First-principles data

Within DFT (PBEsol), tetragonal Sn6Ni4Ca (001) (space group I-42m) (14.0 Å film) is found to have a surface formation energy of 0.60 J/m2.